Simulation summary

Al8SbAs7 (F-43m) by r2SCAN + SOC => S_undoped(600 K) with DOS scattering -904 uV/K, S_undoped(900 K) with DOS scattering -613 uV/K
monoclinic AgRhS₂ (P2₁/m) by r2SCAN + SOC (remark: The undoped crystal's own electrons and holes change the coefficient by 10 μV/K or more up to 10¹⁸ per cm³ at 600 K and up to 10¹⁹ at 900 K, and the second set's often at heavier doping and lower temperature too. Those values, of which some even have their sign reversed, hang on the gap, and on giving electrons and holes the same relaxation time. r2SCAN usually makes a gap too narrow. HSE06 gives these bands a gap of 1.62 eV) => S_undoped(600 K) with DOS scattering -755 uV/K, S_undoped(900 K) with DOS scattering -516 uV/K
stannite Cu2HgGeS4 (I-42m) by HSE06 + SOC => S_undoped(600 K) with DOS scattering -913 uV/K, S_undoped(900 K) with DOS scattering -603 uV/K
orthorhombic BaSn₃Te₄ (Cmmm) by r2SCAN + SOC (remark: The undoped crystal's own electrons and holes change the coefficient by 10 μV/K or more up to 10¹⁸ per cm³ at 600 K and up to 10¹⁹ at 900 K, and the second set's often at heavier doping and lower temperature too. Those values, of which some even have their sign reversed, hang on the gap, and on giving electrons and holes the same relaxation time. r2SCAN usually makes a gap too narrow. HSE06 gives these bands a gap of 0.41 eV) => S_undoped(300 K) with DOS scattering 200 uV/K, S_undoped(600 K) with DOS scattering 95 uV/K, S_undoped(900 K) with DOS scattering 20 uV/K
monoclinic Ba₂Zn₂P₂O (C2/m) by HSE06 + SOC => S_undoped(900 K) with DOS scattering -885 uV/K
chalcopyrite CdSnSb₂ by r2SCAN + SOC (remark: The undoped crystal's own electrons and holes change the coefficient by 10 μV/K or more up to 10¹⁹ per cm³ at 300 K, up to 10¹⁹ at 600 K and up to 10²⁰ at 900 K, and the second set's often at heavier doping and lower temperature too. Those values, of which some even have their sign reversed, hang on the gap, and on giving electrons and holes the same relaxation time. r2SCAN usually makes a gap too narrow) => S_undoped(300 K) with DOS scattering -95 uV/K, S_undoped(600 K) with DOS scattering -63 uV/K, S_undoped(900 K) with DOS scattering -53 uV/K
orthorhombic Si₂Se (Cmcm) by HSE06 + SOC => S_undoped(300 K) with DOS scattering 236 uV/K, S_undoped(600 K) with DOS scattering 33 uV/K, S_undoped(900 K) with DOS scattering -25 uV/K
CsCl-type IrGa (Pm-3m) by r2SCAN + SOC (remark: The undoped crystal's own electrons and holes change the coefficient by 10 μV/K or more up to 10²¹ per cm³ at 300 K, up to 10²¹ at 600 K and up to 10²¹ at 900 K, and the second set's often at heavier doping and lower temperature too. Those values, of which some even have their sign reversed, hang on the overlap, and on giving electrons and holes the same relaxation time) => S_undoped(300 K) with DOS scattering 14 uV/K, S_undoped(600 K) with DOS scattering 32 uV/K, S_undoped(900 K) with DOS scattering 47 uV/K
monoclinic Sb₂AsSe₂ (C2/m) by r2SCAN + SOC (remark: The undoped crystal's own electrons and holes change the coefficient by 10 μV/K or more up to 10¹⁹ per cm³ at 300 K, up to 10¹⁹ at 600 K and up to 10²⁰ at 900 K, and the second set's often at heavier doping and lower temperature too. Those values, of which some even have their sign reversed, hang on the gap, and on giving electrons and holes the same relaxation time. r2SCAN usually makes a gap too narrow. HSE06 gives these bands a gap of 0.29 eV) => S_undoped(300 K) with DOS scattering -160 uV/K, S_undoped(600 K) with DOS scattering -98 uV/K, S_undoped(900 K) with DOS scattering -80 uV/K
TiGeO4 (P21/c) by r2SCAN + SOC => S_undoped(900 K) with DOS scattering 127 uV/K
PbSe3 (P21/m) by HSE06 + SOC => S_undoped(300 K) with DOS scattering -345 uV/K, S_undoped(600 K) with DOS scattering -168 uV/K, S_undoped(900 K) with DOS scattering -80 uV/K
orthorhombic Bi₄Se₃S₃ (Pmc2₁) by HSE06 + SOC => S_undoped(600 K) with DOS scattering -518 uV/K, S_undoped(900 K) with DOS scattering -452 uV/K
rhombohedral Ag₃Bi₃SnSe₈ (R-3m) by r2SCAN + SOC (remark: The undoped crystal's own electrons and holes change the coefficient by 10 μV/K or more up to 10¹⁹ per cm³ at 300 K, up to 10²⁰ at 600 K and up to 10²⁰ at 900 K, and the second set's often at heavier doping and lower temperature too. Those values hang on the gap, and on giving electrons and holes the same relaxation time. r2SCAN usually makes a gap too narrow. HSE06 gives these bands a gap of 0.45 eV) => S_undoped(300 K) with DOS scattering -49 uV/K, S_undoped(600 K) with DOS scattering -53 uV/K, S_undoped(900 K) with DOS scattering -29 uV/K
NaZnAs (P4/nmm) by r2SCAN + SOC (remark: The undoped crystal's own electrons and holes change the coefficient by 10 μV/K or more up to 10¹⁸ per cm³ at 900 K, and the second set's often at heavier doping and lower temperature too. Those values hang on the gap, and on giving electrons and holes the same relaxation time. r2SCAN usually makes a gap too narrow) => S_undoped(600 K) with DOS scattering -532 uV/K, S_undoped(900 K) with DOS scattering -429 uV/K
monoclinic Ca₃Al₂As₄ (C2/c) by HSE06 + SOC => S_undoped(900 K) with DOS scattering 838 uV/K
orthorhombic SrCaZnAs₂ (Cmc2₁) by r2SCAN + SOC (remark: The undoped crystal's own electrons and holes change the coefficient by 10 μV/K or more up to 10¹⁸ per cm³ at 900 K, and the second set's often at heavier doping and lower temperature too. Those values hang on the gap, and on giving electrons and holes the same relaxation time. r2SCAN usually makes a gap too narrow. HSE06 gives these bands a gap of 1.24 eV) => S_undoped(600 K) with DOS scattering -350 uV/K, S_undoped(900 K) with DOS scattering -303 uV/K
tetragonal RuAl₂ (I4/mmm) by HSE06 + SOC => S_undoped(300 K) with DOS scattering 772 uV/K, S_undoped(600 K) with DOS scattering 415 uV/K, S_undoped(900 K) with DOS scattering 286 uV/K
orthorhombic Ca₃SbAs (Pmmn) by HSE06 + SOC => S_undoped(600 K) with DOS scattering -174 uV/K, S_undoped(900 K) with DOS scattering -68 uV/K
Ag2SnTeS2 (Imm2) by HSE06 + SOC => S_undoped(600 K) with DOS scattering -782 uV/K, S_undoped(900 K) with DOS scattering -521 uV/K
orthorhombic Sr₂PtO₃ (Immm) by r2SCAN + SOC (remark: The undoped crystal's own electrons and holes change the coefficient by 10 μV/K or more up to 10¹⁹ per cm³ at 600 K and up to 10²⁰ at 900 K, and the second set's often at heavier doping and lower temperature too. Those values, of which some even have their sign reversed, hang on the gap, and on giving electrons and holes the same relaxation time. r2SCAN usually makes a gap too narrow. HSE06 gives these bands a gap of 1.98 eV) => S_undoped(600 K) with DOS scattering -532 uV/K, S_undoped(900 K) with DOS scattering -378 uV/K
ullmannite-type IrSbSe (P2₁3) by HSE06 + SOC => S_undoped(900 K) with DOS scattering 852 uV/K
ZnGeAsP (Cc) by r2SCAN + SOC => S_undoped(600 K) with DOS scattering -182 uV/K, S_undoped(900 K) with DOS scattering -103 uV/K
monoclinic In₂Te₂Se (Cc) by HSE06 + SOC => S_undoped(900 K) with DOS scattering -816 uV/K
monoclinic Bi₃SbS₆ (P2₁/m) by HSE06 + SOC => S_undoped(600 K) with DOS scattering -957 uV/K, S_undoped(900 K) with DOS scattering -643 uV/K
BaCu2GeSeS3 (P1) by r2SCAN + SOC (remark: The undoped crystal's own electrons and holes change the coefficient by 10 μV/K or more up to 10¹⁸ per cm³ at 900 K, and the second set's often at heavier doping and lower temperature too. Those values hang on the gap, and on giving electrons and holes the same relaxation time. r2SCAN usually makes a gap too narrow. HSE06 gives these bands a gap of 1.60 eV) => S_undoped(600 K) with DOS scattering -394 uV/K, S_undoped(900 K) with DOS scattering -288 uV/K
NaCl-type BaTe by HSE06 + SOC => S_undoped(900 K) with DOS scattering -343 uV/K
hexagonal TiS (P-6m2) by r2SCAN + SOC (remark: The undoped crystal's own electrons and holes change the coefficient by 10 μV/K or more up to 10²⁰ per cm³ at 300 K, up to 10²¹ at 600 K and up to 10²¹ at 900 K, and the second set's often at heavier doping and lower temperature too. Those values hang on the overlap, and on giving electrons and holes the same relaxation time. r2SCAN can close a real gap. HSE06 gives these bands no gap) => S_undoped(300 K) with DOS scattering 22 uV/K, S_undoped(600 K) with DOS scattering 33 uV/K, S_undoped(900 K) with DOS scattering 30 uV/K
Hg2GeSiP4 (I-4) by r2SCAN + SOC (remark: The undoped crystal's own electrons and holes change the coefficient by 10 μV/K or more up to 10¹⁸ per cm³ at 900 K, and the second set's often at heavier doping and lower temperature too. Those values hang on the gap, and on giving electrons and holes the same relaxation time. r2SCAN usually makes a gap too narrow. HSE06 gives these bands a gap of 1.43 eV) => S_undoped(600 K) with DOS scattering -752 uV/K, S_undoped(900 K) with DOS scattering -510 uV/K
orthorhombic Ca₂GeSe₃ (Immm) by HSE06 + SOC => S_undoped(900 K) with DOS scattering -877 uV/K
tetragonal CuZn₂InSe₄ (I-42m) by r2SCAN + SOC (remark: The undoped crystal's own electrons and holes change the coefficient by 10 μV/K or more up to 10¹⁸ per cm³ at 600 K and up to 10¹⁹ at 900 K, and the second set's often at heavier doping and lower temperature too. Those values, of which some even have their sign reversed, hang on the gap, and on giving electrons and holes the same relaxation time. r2SCAN usually makes a gap too narrow. HSE06 gives these bands a gap of 1.37 eV) => S_undoped(600 K) with DOS scattering -518 uV/K, S_undoped(900 K) with DOS scattering -324 uV/K
trigonal Mg₃Nb₆O₁₁ (P-3m1) by HSE06 + SOC => S_undoped(600 K) with DOS scattering -284 uV/K, S_undoped(900 K) with DOS scattering -289 uV/K
tetragonal LiIrSn₄ (I4/mcm) by r2SCAN + SOC (remark: The undoped crystal's own electrons and holes change the coefficient by 10 μV/K or more up to 10²¹ per cm³ at 300 K, up to 10²¹ at 600 K and up to 10²¹ at 900 K, and the second set's often at heavier doping and lower temperature too. Those values, of which some even have their sign reversed, hang on the overlap, and on giving electrons and holes the same relaxation time. HSE06 gives these bands no gap) => S_undoped(300 K) with DOS scattering -2 uV/K, S_undoped(600 K) with DOS scattering 16 uV/K, S_undoped(900 K) with DOS scattering 28 uV/K